Simulation summary

LiSbO2 (R-3m) by PBE+D3(BJ) => elastic stiffness c13 43.45 GPa, elastic stiffness c33 109.2 GPa, elastic stiffness c44 30.55 GPa
CdZnIn4O8 (F-43m) by DFT-LDA => average electron effective mass 0.18 mₑ
HfZrSi2O8 (C222) by GGA-PBE (remark: doubtful) => reciprocal of the direction-averaged inverse hole effective mass 4.887 mₑ
HfSn2N4 (Pm) by GGA-PBEsol (remark: doubtful) => ΔHf -0.36 eV per atom
PbSn (R-3m), +3% biaxial strain in the (10-10) plane by MACE-MPA-0 (machine-learned potential) => lowest zone-centre optic mode frequency (negative when imaginary) 28.44 cm^-1
GaS (gallium monosulfide), 2D sheet by PW91+SOC => theoretical smallest direct gap 2.305 eV
ordered In0.5Sc0.5N (P4/mmm) by DFT-LDA => bulk modulus 208 GPa
MoB4 (molybdenum tetraboride) (Immm), +1% biaxial strain in the (001) plane by GGA-PBEsol => theoretical VBM–CBM gap 0.00 eV
B2 YRh, at 8 GPa by PW91 (remark: without LO-TO splitting) => highest-frequency Γ mode without LO–TO splitting 168 cm^-1
ordered Ga0.5Al0.5As (P-4m2), -4.5% biaxial strain in the (001) plane by GGA-PBEsol => lowest zone-centre optic mode frequency (negative when imaginary) 62.14 cm^-1
ScPb2TaO6 (Amm2), -0.5% uniaxial strain along [001] by GGA-PBEsol => a 8.096 Å, cell parameter along the b axis 5.768 Å, lattice constant c 5.809 Å, crystal density 9.014 g/cc, avg. NN distance rNN 2.041 Å, minimum first-shell coordination distance d_min of Ta 1.894 Å
CuPt-ordered In0.5Ga0.5As by MACE-MPA-0 (machine-learned potential) => polycrystalline shear wave velocity 2.104 km/s, Debye temperature (elastic) 234.1 K